Compound	Space group	Functional	Energy above hull [meV/atom]	Cohesive energy [eV/atom]	Density [g/cm³]	Formation energy with spin-orbit coupling [eV/atom]
thallium titanium tungsten oxide (Tl2TiW3O12)	R-3m, No. 166	r²SCAN	26	5.99	7.43	-2.247